DFT results

## C₆H₁₄AgN₄O₁₂ (P-1, no. 2)
r²SCAN results
remark: doubtful: it includes the strain energy of another functional's geometry
energy of formation: -0.8 eV/atom

## MnFe₂CoNi (Fmm2, no. 42), +2% uniaxial strain along [010], other dimensions held
vdW-DF2 results
theoretical band gap: 0.0 eV

## LaCu₂BiO₂Te₂ (Cmm2, no. 35), Cmm2 order
HSE06 results
theoretical band gap: 1.3 eV

## Fe3Al (Fm-3m), -0.75% uniaxial strain along [110]
PET-OMat-S (machine-learned potential) results
volume: 12 Å³/atom